Computed values

* Ag2BaC2O6 (P-3, #147), lattice parameters set to PbAg2C2O6 values: DFT (r2SCAN) mean electron effective mass 0.69 m_e
* Na2TaNbO6 (R3): DFT-PBEsol mean electron effective mass 0.65 m_e
* ZnCdMg2O4 (P3m1, #156), +2.4% biaxial strain parallel to (0001): rSCAN mean electron effective mass 0.29 m_e
* FeCdRbCsH6 (P3m1, #156): DFT (LDA) mean electron effective mass 1.49 m_e
* Rh3Li2NaTe6 (R-3, #148): TASK mean electron effective mass 0.48 m_e
* ScCaRaSbO6 (F-43m, #216): hybrid DFT (HSE06) mean electron effective mass 0.37 m_e
* NbAlPb2O6 (Fm-3m, #225), uniaxially strained by +1.2% along [110]: DFT (r2SCAN) (remark: doubtful) mean electron effective mass 0.65 m_e
* MnBeTe2 (I-42d, #122): HLE17 mean electron effective mass 2.28 m_e
* YbRbBr3 (Pm-3m, #221): DFT (r2SCAN) mean electron effective mass 0.36 m_e
* PbZrBaO5 (C2/c, #15): DFT (r2SCAN) mean electron effective mass 0.40 m_e
* Al7Sb5As2 (R3m, #160), (0001) biaxial strain, ε∥ = +2%, ε⊥ = 0: TASK mean electron effective mass 0.24 m_e
* AuScSr2O6 (Fm-3m, #225), at 6 GPa: DFT-PBEsol (remark: doubtful) mean electron effective mass 0.51 m_e
* C6H13ClN2 (Cmc2_1, #36), at 2 GPa: TASK mean electron effective mass 1.32 m_e
* Sc4ZnAs4S (R3m, #160), ε = -1.5% along [11-20], all other strain components zero: DFT-PBEsol (remark: doubtful) mean electron effective mass 2.95 m_e
* delafossite AlAgO2 (R-3m, #166): DFT-PBEsol mean electron effective mass 0.50 m_e
* InAlCl6 (C2): rev-vdW-DF2 mean electron effective mass 0.75 m_e